Relaxed structures from a DFT study of SiHCl adsorbed on Co/Si-terminated CoSi(100) precovered with 13.7 Si per nm²

They can include metastable forms and reference structures, such as a clean host or a free molecule. Learned potentials proposed many of the starting structures, and made any amorphous part.

A slab (ClCo48HSi65), relaxed in rev-vdW-DF2 with the first 48 atoms held:
115
Lattice="12.4992 0 0 -3.1248 9.3744 0 0 0 25" pbc="T T F"
Co 0 2.219 6
Co 6.25 2.219 6
Co 3.125 5.344 6
Co 9.374 5.344 6
Co 0 8.469 6
Co 6.25 8.469 6
Si 0.983 0 6.055
Si 7.232 0 6.055
Si 4.107 3.125 6.055
Si 10.357 3.125 6.055
Si 0.983 6.25 6.055
Si 7.232 6.25 6.055
Si 4.687 0.58 6.874
Si 10.937 0.58 6.874
Co 2.468 1.562 6.929
Co 8.718 1.562 6.929
Si 1.562 3.704 6.874
Si 7.812 3.704 6.874
Co -0.657 4.687 6.929
Co 5.593 4.687 6.929
Si -1.562 6.829 6.874
Si 4.687 6.829 6.874
Co 2.468 7.812 6.929
Co 8.718 7.812 6.929
Co 4.687 2.468 8.21
Co 10.937 2.468 8.21
Co 1.562 5.593 8.21
Co 7.812 5.593 8.21
Co -1.562 8.718 8.21
Co 4.687 8.718 8.21
Si 0.58 1.562 8.264
Si 6.829 1.562 8.264
Si 3.704 4.687 8.264
Si 9.954 4.687 8.264
Si 0.58 7.812 8.264
Si 6.829 7.812 8.264
Co 5.344 0 9.139
Co 11.594 0 9.139
Si 3.125 0.983 9.084
Si 9.374 0.983 9.084
Co 2.219 3.125 9.139
Co 8.469 3.125 9.139
Si 0 4.107 9.084
Si 6.25 4.107 9.084
Co -0.906 6.25 9.139
Co 5.344 6.25 9.139
Si 3.125 7.232 9.084
Si 9.374 7.232 9.084
Co 0.006 2.215 10.414
Co 6.272 2.228 10.398
Co 3.129 5.344 10.437
Co 9.377 5.332 10.436
Co -0.009 8.457 10.434
Co 6.25 8.452 10.425
Si 0.986 0.007 10.509
Si 7.238 0.022 10.474
Si 4.119 3.14 10.46
Si 10.362 3.127 10.489
Si 0.983 6.247 10.49
Si 7.235 6.234 10.483
Si 4.693 0.586 11.251
Si 10.941 0.571 11.281
Co 2.443 1.581 11.348
Si 1.563 3.698 11.293
Si 7.809 3.682 11.302
Co -0.644 4.698 11.349
Si 4.684 6.836 11.304
Si -1.567 6.855 11.297
Co 2.493 7.818 11.322
Co 8.745 7.795 11.319
Co 8.691 1.576 11.36
Co 5.607 4.706 11.368
Co 4.711 2.451 12.539
Co 10.959 2.443 12.611
Si 3.743 4.635 12.693
Co 1.537 5.512 12.652
Co 7.808 5.472 12.672
Si 6.851 7.726 12.702
Si 0.61 7.777 12.737
Co 4.709 8.738 12.654
Si 0.587 1.617 12.806
Si 10.002 4.626 12.751
Co -1.525 8.79 12.751
Si 6.836 1.598 12.852
Si 9.44 0.905 13.435
Si 3.229 0.957 13.444
Co 2.202 9.314 13.45
Co -0.936 6.29 13.489
Si 9.348 7.119 13.462
Si 3.063 7.22 13.489
Co 8.45 9.242 13.488
Si 6.177 3.986 13.606
Si -0.011 4.07 13.588
Co 5.286 6.317 13.634
Co 2.274 3.102 13.667
Co 8.5 3.081 13.733
Si 2.753 5.252 14.842
Si 8.444 5.21 14.92
Si 5.268 8.179 14.908
Si 0.688 0.137 15.016
Si -0.783 7.843 15.177
Si 6.535 0.15 15.376
Si 7.407 9.251 15.529
Si 4.207 0.013 15.568
Si 3.531 2.399 15.581
Si -1.804 5.731 15.625
Si 9.737 2.146 15.678
Si 7.43 2.332 15.729
Si 1.221 2.379 15.707
Si -0.851 3.569 15.794
Si 6.315 5.918 15.768
Si 5.536 3.717 15.946
Si 7.053 7.645 17.236
H 5.97 8.242 18.087
Cl 8.569 7.031 18.548

A slab (ClCo48HSi65), relaxed in rev-vdW-DF2 with the first 48 atoms held:
115
Lattice="12.4992 0 0 -3.1248 9.3744 0 0 0 25" pbc="T T F"
Co 0 2.219 6
Co 6.25 2.219 6
Co 3.125 5.344 6
Co 9.374 5.344 6
Co 0 8.469 6
Co 6.25 8.469 6
Si 0.983 0 6.055
Si 7.232 0 6.055
Si 4.107 3.125 6.055
Si 10.357 3.125 6.055
Si 0.983 6.25 6.055
Si 7.232 6.25 6.055
Si 4.687 0.58 6.874
Si 10.937 0.58 6.874
Co 2.468 1.562 6.929
Co 8.718 1.562 6.929
Si 1.562 3.704 6.874
Si 7.812 3.704 6.874
Co -0.657 4.687 6.929
Co 5.593 4.687 6.929
Si -1.562 6.829 6.874
Si 4.687 6.829 6.874
Co 2.468 7.812 6.929
Co 8.718 7.812 6.929
Co 4.687 2.468 8.21
Co 10.937 2.468 8.21
Co 1.562 5.593 8.21
Co 7.812 5.593 8.21
Co -1.562 8.718 8.21
Co 4.687 8.718 8.21
Si 0.58 1.562 8.264
Si 6.829 1.562 8.264
Si 3.704 4.687 8.264
Si 9.954 4.687 8.264
Si 0.58 7.812 8.264
Si 6.829 7.812 8.264
Co 5.344 0 9.139
Co 11.594 0 9.139
Si 3.125 0.983 9.084
Si 9.374 0.983 9.084
Co 2.219 3.125 9.139
Co 8.469 3.125 9.139
Si 0 4.107 9.084
Si 6.25 4.107 9.084
Co -0.906 6.25 9.139
Co 5.344 6.25 9.139
Si 3.125 7.232 9.084
Si 9.374 7.232 9.084
Co 0.009 2.227 10.412
Co 6.266 2.218 10.406
Co 3.122 5.33 10.44
Co 9.371 5.336 10.432
Co 0.007 8.453 10.42
Co 6.251 8.462 10.438
Si 0.989 0.025 10.477
Si 7.24 0.01 10.502
Si 4.118 3.126 10.472
Si 10.363 3.134 10.485
Si 0.985 6.229 10.479
Si 7.231 6.25 10.482
Si 4.689 0.581 11.258
Si 10.957 0.583 11.286
Si 1.555 3.68 11.305
Si 7.801 3.688 11.296
Si 4.685 6.842 11.296
Si -1.576 6.85 11.285
Co 2.503 7.8 11.303
Co 8.734 7.812 11.326
Co 2.447 1.575 11.356
Co 8.697 1.579 11.373
Co -0.655 4.715 11.379
Co 5.604 4.7 11.356
Co 4.713 2.45 12.581
Co 10.954 2.457 12.6
Co -1.521 8.747 12.632
Si 3.723 4.599 12.7
Si 9.977 4.645 12.724
Co 1.514 5.478 12.665
Co 7.803 5.503 12.66
Si 0.625 7.727 12.673
Si 6.855 7.758 12.749
Co 4.727 8.736 12.711
Si 6.845 1.588 12.84
Si 0.589 1.584 12.853
Si 9.46 0.929 13.448
Co 2.222 9.29 13.425
Si 3.229 0.921 13.452
Co -0.98 6.303 13.538
Si 3.082 7.176 13.459
Si 9.334 7.15 13.477
Co 8.502 9.261 13.509
Si 6.171 4.035 13.586
Si -0.04 4.053 13.62
Co 5.275 6.279 13.551
Co 2.237 3.057 13.718
Co 8.463 3.12 13.693
Si 2.678 5.228 14.842
Si -0.712 8.149 14.84
Si 8.336 5.179 14.907
Si 6.702 0.007 15.215
Si 5.383 7.878 15.173
Si 0.337 0.02 15.475
Si 7.257 9.35 15.491
Si 4.306 0.003 15.589
Si 3.437 2.281 15.631
Si 9.718 2.272 15.595
Si 10.544 5.853 15.613
Si 7.418 2.231 15.671
Si 1.126 2.31 15.756
Si -0.858 3.687 15.843
Si 6.14 5.695 15.778
Si 5.447 3.505 15.92
Si -2.492 7.653 17.077
H -1.356 8.081 17.955
Cl 8.453 7.076 18.381

A slab (ClCo48HSi65), relaxed in rev-vdW-DF2 with the first 48 atoms held:
115
Lattice="12.4992 0 0 -3.1248 9.3744 0 0 0 25" pbc="T T F"
Co 0 2.219 6
Co 6.25 2.219 6
Co 3.125 5.344 6
Co 9.374 5.344 6
Co 0 8.469 6
Co 6.25 8.469 6
Si 0.983 0 6.055
Si 7.232 0 6.055
Si 4.107 3.125 6.055
Si 10.357 3.125 6.055
Si 0.983 6.25 6.055
Si 7.232 6.25 6.055
Si 4.687 0.58 6.874
Si 10.937 0.58 6.874
Co 2.468 1.562 6.929
Co 8.718 1.562 6.929
Si 1.562 3.704 6.874
Si 7.812 3.704 6.874
Co -0.657 4.687 6.929
Co 5.593 4.687 6.929
Si -1.562 6.829 6.874
Si 4.687 6.829 6.874
Co 2.468 7.812 6.929
Co 8.718 7.812 6.929
Co 4.687 2.468 8.21
Co 10.937 2.468 8.21
Co 1.562 5.593 8.21
Co 7.812 5.593 8.21
Co -1.562 8.718 8.21
Co 4.687 8.718 8.21
Si 0.58 1.562 8.264
Si 6.829 1.562 8.264
Si 3.704 4.687 8.264
Si 9.954 4.687 8.264
Si 0.58 7.812 8.264
Si 6.829 7.812 8.264
Co 5.344 0 9.139
Co 11.594 0 9.139
Si 3.125 0.983 9.084
Si 9.374 0.983 9.084
Co 2.219 3.125 9.139
Co 8.469 3.125 9.139
Si 0 4.107 9.084
Si 6.25 4.107 9.084
Co -0.906 6.25 9.139
Co 5.344 6.25 9.139
Si 3.125 7.232 9.084
Si 9.374 7.232 9.084
Co 0.007 2.216 10.415
Co 6.272 2.228 10.398
Co 3.129 5.343 10.438
Co 9.376 5.332 10.438
Co -0.008 8.457 10.434
Co 6.252 8.452 10.424
Si 0.987 0.007 10.509
Si 7.238 0.022 10.471
Si 4.119 3.139 10.46
Si 10.363 3.128 10.489
Si 0.983 6.247 10.49
Si 7.236 6.234 10.483
Si 4.694 0.585 11.252
Si 10.941 0.571 11.28
Co 2.444 1.581 11.349
Si 1.563 3.698 11.294
Si 7.809 3.682 11.302
Si 4.684 6.833 11.305
Si -1.568 6.855 11.299
Co 2.491 7.818 11.322
Co 8.745 7.795 11.319
Co 8.691 1.578 11.357
Co -0.644 4.7 11.351
Co 5.609 4.705 11.37
Co 4.712 2.45 12.538
Co 10.96 2.444 12.611
Co 4.707 8.736 12.645
Si 3.743 4.633 12.693
Co 1.539 5.511 12.653
Co 7.808 5.472 12.675
Si 6.85 7.726 12.701
Si 0.611 7.774 12.739
Si 0.587 1.615 12.804
Si 10.002 4.625 12.754
Co -1.523 8.789 12.752
Si 6.837 1.596 12.853
Si 9.44 0.905 13.427
Si 3.231 0.956 13.445
Co -0.938 6.289 13.495
Si 9.347 7.119 13.463
Si 3.065 7.221 13.488
Co 8.449 9.243 13.488
Co 2.204 9.313 13.452
Si 6.179 3.983 13.607
Si -0.01 4.069 13.586
Co 5.285 6.316 13.639
Co 2.276 3.101 13.669
Co 8.5 3.075 13.739
Si 2.757 5.252 14.843
Si 8.435 5.218 14.922
Si 5.271 8.185 14.896
Si 0.689 0.137 15.011
Si -0.784 7.841 15.18
Si 6.535 0.14 15.388
Si 7.396 9.221 15.529
Si 4.208 0.01 15.568
Si 3.529 2.395 15.588
Si -1.807 5.724 15.628
Si 9.738 2.121 15.69
Si 7.432 2.321 15.734
Si 1.218 2.379 15.707
Si -0.86 3.558 15.784
Si 6.3 5.92 15.787
Si 5.54 3.709 15.943
Si 7.181 7.585 17.255
H 8.343 7.135 18.094
Cl 5.79 8.393 18.592

A slab (ClCo48HSi65), relaxed in rev-vdW-DF2 with the first 48 atoms held:
115
Lattice="12.4992 0 0 -3.1248 9.3744 0 0 0 25" pbc="T T F"
Co 0 2.219 6
Co 6.25 2.219 6
Co 3.125 5.344 6
Co 9.374 5.344 6
Co 0 8.469 6
Co 6.25 8.469 6
Si 0.983 0 6.055
Si 7.232 0 6.055
Si 4.107 3.125 6.055
Si 10.357 3.125 6.055
Si 0.983 6.25 6.055
Si 7.232 6.25 6.055
Si 4.687 0.58 6.874
Si 10.937 0.58 6.874
Co 2.468 1.562 6.929
Co 8.718 1.562 6.929
Si 1.562 3.704 6.874
Si 7.812 3.704 6.874
Co -0.657 4.687 6.929
Co 5.593 4.687 6.929
Si -1.562 6.829 6.874
Si 4.687 6.829 6.874
Co 2.468 7.812 6.929
Co 8.718 7.812 6.929
Co 4.687 2.468 8.21
Co 10.937 2.468 8.21
Co 1.562 5.593 8.21
Co 7.812 5.593 8.21
Co -1.562 8.718 8.21
Co 4.687 8.718 8.21
Si 0.58 1.562 8.264
Si 6.829 1.562 8.264
Si 3.704 4.687 8.264
Si 9.954 4.687 8.264
Si 0.58 7.812 8.264
Si 6.829 7.812 8.264
Co 5.344 0 9.139
Co 11.594 0 9.139
Si 3.125 0.983 9.084
Si 9.374 0.983 9.084
Co 2.219 3.125 9.139
Co 8.469 3.125 9.139
Si 0 4.107 9.084
Si 6.25 4.107 9.084
Co -0.906 6.25 9.139
Co 5.344 6.25 9.139
Si 3.125 7.232 9.084
Si 9.374 7.232 9.084
Co 0.009 2.227 10.412
Co 6.267 2.219 10.406
Co 3.123 5.33 10.441
Co 9.37 5.337 10.434
Co 0.006 8.452 10.42
Co 6.251 8.461 10.437
Si 0.989 0.024 10.478
Si 7.24 0.01 10.501
Si 4.118 3.127 10.472
Si 10.363 3.136 10.486
Si 0.985 6.228 10.479
Si 7.23 6.25 10.482
Si 4.689 0.581 11.258
Si 10.954 0.585 11.283
Si 1.555 3.68 11.304
Si 7.801 3.688 11.298
Si 4.685 6.841 11.297
Si -1.577 6.852 11.286
Co 2.503 7.801 11.304
Co 8.734 7.812 11.323
Co 2.447 1.576 11.355
Co 8.696 1.578 11.372
Co -0.655 4.716 11.38
Co 5.605 4.7 11.358
Co 4.715 2.45 12.578
Co 10.953 2.459 12.6
Co -1.528 8.75 12.637
Si 3.724 4.598 12.702
Si 9.978 4.644 12.726
Co 1.515 5.475 12.666
Co 7.806 5.503 12.663
Si 0.624 7.725 12.665
Si 6.854 7.757 12.746
Co 4.726 8.734 12.71
Si 0.587 1.588 12.848
Si 6.845 1.584 12.841
Si 3.232 0.928 13.45
Si 9.459 0.926 13.447
Co 2.219 9.289 13.43
Co -0.978 6.306 13.543
Si 3.081 7.175 13.461
Si 9.332 7.15 13.481
Co 8.496 9.263 13.498
Si 6.174 4.032 13.59
Si -0.039 4.053 13.622
Co 5.278 6.276 13.555
Co 2.239 3.055 13.722
Co 8.462 3.116 13.696
Si 2.676 5.229 14.845
Si -0.675 8.145 14.833
Si 8.342 5.176 14.908
Si 6.697 0.003 15.225
Si 5.387 7.883 15.167
Si 0.364 0.004 15.43
Si 7.269 9.346 15.487
Si 4.311 0.013 15.602
Si 3.441 2.286 15.636
Si 9.717 2.259 15.597
Si -1.933 5.822 15.607
Si 7.418 2.228 15.673
Si 1.132 2.292 15.762
Si -0.852 3.658 15.843
Si 6.141 5.698 15.78
Si 5.452 3.505 15.926
Si 9.865 7.591 17.038
H 8.651 7.186 17.832
Cl -1.213 8.186 18.454
